Computed values

Task: estimate the LAK with a full core hole on r2SCAN geometries result for an O atom (neighbours Ga at 1.86 Å (which has 4 O), Zn at 1.92 Å (4 O), In at 2.15 Å (5 O); 2.91 Å from the defect) at an O vacancy (charge 0; the missing O was bonded to 3 In; nearest metals In at 1.7 Å, In at 2.0 Å, In at 2.3 Å, Ga at 3.0 Å and Ga at 3.5 Å) in amorphous oxide with a metal composition of In:Ga:Zn = 3:2:1 (1 eV broadening, energy scale calibrated to ZnO's measured peak) (remark: not checked against measurements; a learned potential made the glass).
Answer: maximum cross-section σ_max of the 1st of 3 O K-edge absorption peaks 1.13 Mb, O K-edge absorption cross section at the 2nd of 3 peaks 0.48 Mb and O K-edge absorption cross section at the 3rd of 3 peaks 0.46 Mb

Task: estimate the ωB97M-V/C-PCM//B3LYP-D4 result for the aqueous oxidation of the Ge-Si bond of Ge(GeH3)(SiH3)(OH)-SiH3 (a cluster model of SiGe) by HO2⁻ (3 further explicit waters, etchant at 1 mol/L, multistep oxidation) (remark: this method missed its lab check; ωB97M-V's barriers for Ge and SiGe are far above those from measured etch rates).
Answer: log10(k_Eyring/s⁻¹) per bond at 25 °C with 1 mol/L etchant 4.3